Calculated properties

ZnTe, doped with 10^16.65 cm⁻³ As, grown at 1000 °C with anion share 0.2 and 10^0 bar of hydrogen / VASP (PBEsol with hybrid band edges) / log₁₀ of the hole density in cm⁻³: 17.14 / acceptor ionization energy EA: 0.0495 eV / log10 of the solubility limit in cm⁻³: 19.59 / chemical potential excess over saturation: -1.30 eV